Computed values

Crystal  Symmetry  Functional  Remark  Energy of mixing from InGaZnO4 and InAlZnO4 in the R3m structure [meV/atom]
Zn3Ga2AlIn3O12  Cm  PBE+D3  doubtful: it includes the strain energy of another functional's geometry  -1.993
Zn2GaAlIn2O8  R3m  r2SCAN  doubtful: the cell and its end members may not have kept one structure  1.600
Zn3GaAl2In3O12  Cm  PBEsol  doubtful: it includes the strain energy of another functional's geometry  -2.295